## monoclinic zinc aluminum sulfide Zn3Al2S6 (space group C2)
r²SCAN results
total magnetic moment per atom: 0.00 μB per atom

## orthorhombic lanthanum iron silicide LaFeSi2 (space group Cmcm)
r²SCAN results
total magnetic moment per atom: 0.00 μB per atom

## hexagonal ordered HoTe0.25Se0.75 (space group P6_3/mmc)
r²SCAN results
remark: 4f moments left out
total magnetic moment per atom: 0.00 μB per atom

## tetragonal copper gold germanide Cu9Au2Ge (space group P4/mmm)
r²SCAN results
total magnetic moment per atom: 0.00 μB per atom

## Ta2W3Mo2 (space group R-3m)
r²SCAN results
total magnetic moment per atom: 0.00 μB per atom

## tetragonal yttrium bismuth oxide Y2BiO2 (space group I4/mmm)
r2SCAN+rVV10 results
total magnetic moment per atom: 0.00 μB per atom

## monoclinic lead titanium oxide PbTi2O6 (space group C2/m)
r2SCAN+rVV10 results
total magnetic moment per atom: 0.00 μB per atom

## Cs5GeAs3 (space group Pnma)
r²SCAN results
total magnetic moment per atom: 0.00 μB per atom